Simulation summary

Formula & System & Theory & Remark & Result \\
\hline
Ga$_2$AsSb(001) contacted by LaSi$_2$ & - & r2SCAN with HSE06 band edges & this method failed a lab check: a barrier's change between two contacts on one III–V crystal; this method failed a lab check: a barrier's change between two nitrides or other such compounds on Si or Ge & E$_c$ − E$_F$ at the interface 0.00 eV; E$_F$ − E$_v$ at the interface 0.42 eV \\
WIr on c-BN(001) & - & r2SCAN with HSE06 band edges & this method failed its lab check & E$_c$ − E$_F$ at the interface 3.77 eV; E$_F$ − E$_v$ at the interface 2.01 eV \\
Ti5Si3 on Si(110), with segregated Sb & - & r2SCAN with HSE06 band edges & this method failed its lab check & E$_c$ − E$_F$ at the interface 0.25 eV; E$_F$ − E$_v$ at the interface 0.87 eV \\
Ti$_5$Si$_3$(0001)/Si(111) interface with Co substituted for Ti & 2D concentration of 1.95×10¹⁴ atoms per cm² & HSE & another sort of site lies lower; a nearly equal site gives another shift; an idealized interface; the same calculation in r2SCAN failed its lab check & electron Schottky barrier height 0.57 eV; SBH for holes 0.59 eV \\
Sn(100) on YF3(001) (β-YF3 structure) & - & r2SCAN+rVV10 with HSE06 band edges & - & E$_c$ − E$_F$ at the interface 4.06 eV \\
cubic LaPd$_3$(110)/rhombohedral LaAlO$_3$(11$\bar{2}$0) & - & r2SCAN+rVV10 with HSE06 band edges & this method failed a lab check: a barrier's change between two metals on one substrate & E$_c$ − E$_F$ at the interface 1.73 eV; E$_F$ − E$_v$ at the interface 3.52 eV \\
AlN(000$\bar{1}$) contacted by NbS & - & r2SCAN with HSE06 band edges & this method failed its lab check & E$_c$ − E$_F$ at the interface 2.95 eV; E$_F$ − E$_v$ at the interface 2.66 eV \\
hexagonal Dy(10$\bar{1}$0)/tetragonal LaCuOS(001) & - & r2SCAN+rVV10 with HSE06 band edges & this method failed a lab check: a barrier's change between two metals on one substrate; 4f levels left out & E$_c$ − E$_F$ at the interface 1.33 eV; E$_F$ − E$_v$ at the interface 1.52 eV \\
I4/mmm In(101) on P63/mmc AgCoO2(0001) & - & r2SCAN+rVV10 with HSE06 band edges & this method failed a lab check: a barrier's change between two metals on one substrate & E$_c$ − E$_F$ at the interface 1.46 eV; E$_F$ − E$_v$ at the interface 1.34 eV \\
Sr-terminated SrHfO$_3$(101) (orthorhombic perovskite structure) with a Pt(001) overlayer & - & r2SCAN+rVV10 with HSE06 band edges & - & E$_c$ − E$_F$ at the interface 2.95 eV \\
AlN(0001) contacted by Gd$_5$Si$_3$ & - & r2SCAN with HSE06 band edges & this method failed its lab check; 4f levels left out & E$_c$ − E$_F$ at the interface 2.18 eV; E$_F$ − E$_v$ at the interface 3.43 eV \\
Os(0001) on SnO2(110) (rutile structure) & - & r2SCAN+rVV10 with HSE06 band edges & - & E$_c$ − E$_F$ at the interface -0.04 eV \\
P21/m MoTe2(001) on I-42d CdSiAs2(110) & - & r2SCAN+rVV10 with HSE06 band edges & this method failed a lab check: a barrier's change between two metals on one substrate & E$_c$ − E$_F$ at the interface 0.97 eV; E$_F$ − E$_v$ at the interface 0.48 eV \\
a-SiO$_{1.45}$N$_{0.36}$/WSe$_2$ monolayer interface & - & r2SCAN with hybrid band edges & a learned potential made the glass; this method failed its lab check & conduction band discontinuity (SiO1.45N0.36 relative to WSe2) 2.027 eV; valence band discontinuity (hole barrier) 3.606 eV \\
monoclinic MoO$_2$(10$\bar{1}$)/hexagonal Si$_3$N$_4$(10$\bar{1}$0) & - & r2SCAN+rVV10 with HSE06 band edges & this method failed a lab check: a barrier's change between two metals on one substrate & E$_c$ − E$_F$ at the interface 4.28 eV; E$_F$ − E$_v$ at the interface 1.51 eV \\
Na on Cd2SeTe(001) & - & r2SCAN with HSE06 band edges & this method failed a lab check: a barrier's change between two contacts on one III–V crystal; this method failed a lab check: a barrier's change between two nitrides or other such compounds on Si or Ge & E$_c$ − E$_F$ at the interface -0.40 eV; E$_F$ − E$_v$ at the interface 1.50 eV \\
AlN(10$\bar{1}$0) (wurtzite structure) with a Pb(001) overlayer & - & r2SCAN+rVV10 with HSE06 band edges & - & E$_c$ − E$_F$ at the interface 2.88 eV \\
Cd$_2$SeTe(110) contacted by HfGa$_3$ & - & r2SCAN with HSE06 band edges & this method failed its lab check & E$_c$ − E$_F$ at the interface -0.14 eV; E$_F$ − E$_v$ at the interface 1.24 eV \\
a-Si$_{0.6}$La$_{0.4}$O$_{1.8}$/MoTe$_2$ monolayer interface & - & r2SCAN with hybrid band edges & a learned potential made the glass; this method failed its lab check & conduction band discontinuity (Si$_{0.6}$La$_{0.4}$O$_{1.8}$ relative to MoTe$_2$) 2.613 eV; valence band discontinuity (hole barrier) 3.368 eV \\
3C-SiC(100) contacted by CrP$_2$ & - & r2SCAN with HSE06 band edges & this method failed its lab check & E$_c$ − E$_F$ at the interface 0.07 eV; E$_F$ − E$_v$ at the interface 2.15 eV \\
cubic LaB$_6$(111)/trigonal CaMg$_2$As$_2$(0001) & - & r2SCAN+rVV10 with HSE06 band edges & this method failed a lab check: a barrier's change between two metals on one substrate & E$_c$ − E$_F$ at the interface 1.11 eV; E$_F$ − E$_v$ at the interface 0.74 eV \\
Pt3Sn on AlN(0001) & - & r2SCAN with HSE06 band edges & this method failed its lab check & E$_c$ − E$_F$ at the interface 3.13 eV; E$_F$ − E$_v$ at the interface 2.48 eV \\
ZnO(10$\bar{1}$0) contacted by Re & - & r2SCAN with HSE06 band edges & this method failed its lab check & E$_c$ − E$_F$ at the interface -0.06 eV; E$_F$ − E$_v$ at the interface 2.56 eV \\
HfGe2 on ZnTe(001) & - & r2SCAN with HSE06 band edges & this method failed a lab check: a barrier's change between two contacts on one III–V crystal; this method failed a lab check: a barrier's change between two nitrides or other such compounds on Si or Ge & E$_c$ − E$_F$ at the interface 0.90 eV; E$_F$ − E$_v$ at the interface 1.06 eV \\
TiS$_3$ monolayer supported on Ru(0001) & - & r2SCAN+rVV10 with HSE06 band edges & the sheet didn't stay whole; this method failed a lab check: a barrier's change between two contacts, against spectra & E$_c$ − E$_F$ at the interface 0.13 eV; E$_F$ − E$_v$ at the interface 0.985 eV \\
AlAs(001) contacted by NbGe$_2$ & - & r2SCAN with HSE06 band edges & this method failed a lab check: a barrier's change between two contacts on one III–V crystal; this method failed a lab check: a barrier's change between two nitrides or other such compounds on Si or Ge & E$_c$ − E$_F$ at the interface 0.83 eV; E$_F$ − E$_v$ at the interface 1.16 eV \\
cubic LaSn$_3$(100)/monoclinic Y$_2$MoO$_6$(100) & - & r2SCAN+rVV10 with HSE06 band edges & this method failed a lab check: a barrier's change between two metals on one substrate & E$_c$ − E$_F$ at the interface 0.35 eV; E$_F$ − E$_v$ at the interface 2.98 eV \\
tetragonal WSi$_2$(001)/cubic MgSe$_2$(100) & - & r2SCAN+rVV10 with HSE06 band edges & this method failed a lab check: a barrier's change between two metals on one substrate & E$_c$ − E$_F$ at the interface 1.24 eV; E$_F$ − E$_v$ at the interface 1.43 eV \\
InGaAs$_2$(001) contacted by HfN & - & r2SCAN with HSE06 band edges & this method failed a lab check: a barrier's change between two contacts on one III–V crystal; this method failed a lab check: a barrier's change between two nitrides or other such compounds on Si or Ge & E$_c$ − E$_F$ at the interface -0.05 eV; E$_F$ − E$_v$ at the interface 0.57 eV \\
Ge(111) contacted by ZrVSi & - & r2SCAN with HSE06 band edges & this method failed its lab check & E$_c$ − E$_F$ at the interface 0.37 eV; E$_F$ − E$_v$ at the interface 0.28 eV \\
diamond(111) contacted by RhBi & - & r2SCAN with HSE06 band edges & this method failed its lab check & E$_c$ − E$_F$ at the interface 4.10 eV; E$_F$ − E$_v$ at the interface 1.20 eV \\
Sn in place of Ge or Si at the interface of PtSi(110) on Si0.5Ge0.5(111) & 1.25×10¹⁴ per cm² & r²SCAN & the Fermi level reaches a band edge; an idealized interface; this method failed its lab check & electron Schottky barrier height 0.67 eV; SBH for holes -0.08 eV \\